Computed values

When the complex formed by Ca replacing Al and the N vacancy in aluminum nitride (charge -2, atom: Ca with 4 N at 2.22 to 2.96 Å and 1 Al at 2.82 Å, part of the defect) is calculated with DFT (r2SCAN) (remark: the vacancy's electrons may be shared out unevenly), the ground-state partial charge on calcium from Bader analysis is 1.27 e.

When Ca diffusing by the vacancy mechanism in TiRu in Pm-3m, #221 (Ti-site substitutional–vacancy pair, vacancy also on the Ti site) is calculated with DFT (r2SCAN), the net Bader charge of the Ca atom in the transition state is 1.15 e, the magnetic moment of Ca at the transition state is 0 μB, the transition-state relaxation volume is 6.9 Å³, the shortest Ca-Ru interatomic distance at the saddle point is 2.72 Å and the shortest Ca-Ti interatomic distance at the saddle point is 3.08 Å.